Compound, System, Theory, Remark, Average bond length around Si [Å], Smallest interatomic separation between Si and its nearest neighbors (NN) [Å], Maximum nearest-neighbor (NN) distance d_max of Si [Å], Displacement of the Si atom from its ideal lattice site [Å], Average first-shell distance around the replaced atom in the undoped lattice [Å]
α-Ga2O3 (R-3c) with Si on 3.12% of the Ga sites (1.3×10²¹ cm⁻³), "periodic array of neutral dopants, at the undoped r2SCAN lattice, site symmetry 3", DFT (r2SCAN), not checked against measurements, 1.830, 1.769, 1.892, 0.12, 1.999